Calculated properties

Q: What does r2SCAN give for Pb on Ga's site in wurtzite GaN in P63mc (charge +1)?
A: The distance from Pb to N (the 3 nearest N) is 2.13 Å, the stretching force constant between Pb and N (the 3 nearest N) is 11.1 eV/Å², the distance from Pb to N (the 4th nearest N) is 2.14 Å and the stretching force constant between Pb and N (the 4th nearest N) is 10.4 eV/Å².

Q: What does HSE06 give for lead on the aluminum site in 2H-AlN (charge state +1) (remark: from a small supercell, whose images affect the defect strongly)?
A: The distance from Pb to N (the 3 nearest N) is 2.09 Å, the stretching force constant between Pb and N (the 3 nearest N) is 13.2 eV/Å², the distance from Pb to N (the 4th nearest N) is 2.12 Å and the stretching force constant between Pb and N (the 4th nearest N) is 11.1 eV/Å².